Computed values

According to r2SCAN+rVV10, tetragonal BeSiSb₂ [I-42d] has a mean phonon frequency (Be) of 464 cm-1, a mean phonon frequency (Si) of 318 cm-1 and a mean phonon frequency (Sb) of 127 cm-1.
At the DFT-r2SCAN level, monoclinic CrOSe [C2/m] shows a mean phonon frequency (Cr) of 260 cm-1, a mean phonon frequency (O) of 427 cm-1 and a mean phonon frequency (Se) of 162 cm-1.
At the DFT-r2SCAN level, monoclinic InSrF₅ [C2/c] shows a mean phonon frequency (Sr) of 144 cm-1, a mean phonon frequency (In) of 189 cm-1 and a mean phonon frequency (F) of 256 cm-1.
According to DFT-r2SCAN, monoclinic SrP₂ [P2₁/c] has a mean phonon frequency (Sr) of 103 cm-1 and a mean phonon frequency (P) of 250 cm-1.
At the DFT-r2SCAN level, Cu2F5 [C2/c] shows a mean phonon frequency of 283 cm-1, a Debye temperature of the mean phonon frequency of 542 K, a widest phonon gap of 0 cm-1, a zero point energy of 52.6 meV/atom and an isochoric specific heat at 298 K of 0.662 J/(g K).
According to DFT-r2SCAN, monoclinic NbAlO₄ has a mean phonon frequency (Al) of 408 cm-1, a mean phonon frequency (Nb) of 282 cm-1 and a mean phonon frequency (O) of 479 cm-1.
According to DFT-r2SCAN, rhombohedral GaZn₂SbO₆ [R3] has a mean phonon frequency (Zn) of 180 cm-1, a mean phonon frequency (Ga) of 223 cm-1, a mean phonon frequency (Sb) of 243 cm-1 and a mean phonon frequency (O) of 460 cm-1.
According to r2SCAN+rVV10, orthorhombic PbRbPS₄ [P2₁2₁2₁] has a mean phonon frequency (Rb) of 65 cm-1, a mean phonon frequency (Pb) of 57 cm-1, a mean phonon frequency (P) of 404 cm-1 and a mean phonon frequency (S) of 225 cm-1.
At the DFT-r2SCAN level, A15 Nb₃Te shows a mean phonon frequency (Nb) of 177 cm-1 and a mean phonon frequency (Te) of 146 cm-1.
According to DFT-r2SCAN, briartite (FeCu₂GeS₄) has a mean phonon frequency (Cu) of 122 cm-1, a mean phonon frequency (Fe) of 175 cm-1, a mean phonon frequency (Ge) of 198 cm-1 and a mean phonon frequency (S) of 274 cm-1.
According to DFT-r2SCAN, monoclinic Sc₂SrSi₃O₁₀ [P2₁/m] has a mean phonon frequency (Sr) of 127 cm-1, a mean phonon frequency (Sc) of 286 cm-1, a mean phonon frequency (Si) of 590 cm-1 and a mean phonon frequency (O) of 499 cm-1.
At the r2SCAN+rVV10 level, trigonal Sn₂BaTe₃ [P-3m1] shows a mean phonon frequency (Ba) of 84 cm-1, a mean phonon frequency (Sn) of 66 cm-1 and a mean phonon frequency (Te) of 82 cm-1.
According to r2SCAN+rVV10, orthorhombic MnK₂Te₂ [Ibam] has a mean phonon frequency (K) of 104 cm-1, a mean phonon frequency (Mn) of 157 cm-1 and a mean phonon frequency (Te) of 85 cm-1.
At the DFT-r2SCAN level, triclinic Zn₃(AsO₄)₂·4H₂O [P-1] shows a mean phonon frequency (Zn) of 175 cm-1, a mean phonon frequency (H) of 1697 cm-1, a mean phonon frequency (As) of 328 cm-1 and a mean phonon frequency (O) of 447 cm-1.
According to r2SCAN+rVV10, Na2TcBr6 [P21/c] has a mean phonon frequency (Na) of 120 cm-1, a mean phonon frequency (Tc) of 181 cm-1 and a mean phonon frequency (Br) of 109 cm-1.
At the DFT-r2SCAN level, scheelite-type NaIO4 [I41/a] shows a mean phonon frequency (Na) of 144 cm-1, a mean phonon frequency (I) of 230 cm-1 and a mean phonon frequency (O) of 419 cm-1.
At the DFT-r2SCAN level, cubic Si₃As₄ [P-43m] shows a mean phonon frequency (Si) of 323 cm-1 and a mean phonon frequency (As) of 166 cm-1.
According to DFT-r2SCAN, monoclinic Gd₂SiO₅ [P2₁/c] has a mean phonon frequency (Gd) of 135 cm-1, a mean phonon frequency (Si) of 596 cm-1 and a mean phonon frequency (O) of 454 cm-1.
According to r2SCAN+rVV10, B2 USb has a mean phonon frequency of 97 cm-1, a Debye temperature of the mean phonon frequency of 186 K, a widest phonon gap of 0 cm-1, a zero point energy of 18.0 meV/atom and an isochoric specific heat at 298 K of 0.136 J/(g K).
At the r2SCAN+rVV10 level, hexagonal Hg₂KO₂I [P6₂22] shows a mean phonon frequency (K) of 134 cm-1, a mean phonon frequency (Hg) of 87 cm-1, a mean phonon frequency (O) of 418 cm-1 and a mean phonon frequency (I) of 58 cm-1.
According to DFT-r2SCAN, TiTaC2 [P4/mmm] has a mean phonon frequency (Ti) of 276 cm-1, a mean phonon frequency (Ta) of 153 cm-1 and a mean phonon frequency (C) of 601 cm-1.
At the r2SCAN+U level, KCoPO4·H2O [Pc] shows a mean phonon frequency (K) of 125 cm-1, a mean phonon frequency (Co) of 201 cm-1, a mean phonon frequency (H) of 1707 cm-1, a mean phonon frequency (P) of 632 cm-1 and a mean phonon frequency (O) of 473 cm-1.
At the DFT-r2SCAN level, cubic MgCu₆O₈ [Fm-3m] shows a mean phonon frequency (Cu) of 242 cm-1, a mean phonon frequency (Mg) of 272 cm-1 and a mean phonon frequency (O) of 455 cm-1.
At the r2SCAN+rVV10 level, tetragonal GdRbTe₄ [P4/nbm] shows a mean phonon frequency (Rb) of 71 cm-1, a mean phonon frequency (Gd) of 98 cm-1 and a mean phonon frequency (Te) of 96 cm-1.